{"compound": "shorted HfO2 FeCAP (Pca21 phase, (001) orientation) with IrAl(110) on both sides", "system": "MFM stack with abrupt interfaces, single-domain FE of 8 cation layers, CsCl-type IrAl strained to the FE lattice, P counted from nonpolar cubic fluorite", "method": "LDA on r2SCAN+rVV10 geometries", "remark": "the same calculation in HSE06 missed its lab check; sensitive to the k-mesh", "n-type Schottky barrier with polarisation pointing away from the interface [eV]": 2.11, "electron Schottky barrier height with polarization pointing toward the interface [eV]": 2.11, "depth of the valence-band maximum below the electrode Fermi level (P away from the interface) [eV]": 2.20, "φ_Bp at the interface where P points from the film into the electrode [eV]": 2.20}